Calculations on TeS3 [Im-3m] with AM05 yield an electronic DOS in a window of about ±0.4 eV centered on the Fermi energy of 0.623 states/eV per atom.

With MACE-MPA-0 (machine-learned potential), we obtain for Li substituting for Na (Li_{Na}) in NaCaHSiO4 [P2_1] (1 of 4 replaced) a substitutional energy of -0.2 eV.

Calculations on ordered Sn0.1Ge0.2Si0.7 [P1] with GFN1-xTB (tight binding) yield a volume per atom of 23 A^3/atom.

With revPBE, we obtain for GaP(110) surface (t_film = 7.8 Å) an ionization potential (IP) of 5.3 eV. As measured, it has an ionisation energy of 5.98 eV (single crystal, (110) face, 1x1 surface).

Calculations on ZrWN2(11-20) surface [P-6m2] (t_film = 5.5 Å) with r2SCAN yield an electronic DOS in a window of about ±0.2 eV centered on the Fermi energy of 0.199 states/eV per atom.

With PBE, we obtain for a 2D sheet of BiSb3Se2Te4 an EA of 4.3 eV.

With PET-OMat-S+D3(BJ) (machine-learned potential), we obtain for a neutral S vacancy defect (Vac_{S}) (site 3 of 7) in ordered W0.5Mo0.5S1.75Se0.25 [Pm] (24-atom simulation cell, with respect to the elemental phases) a formation enthalpy of 3.5 eV.

Calculations on Sc2O3(100) surface [C2/m] (t_film = 22.5 Å) with r2SCAN yield an EA of 2.5 eV.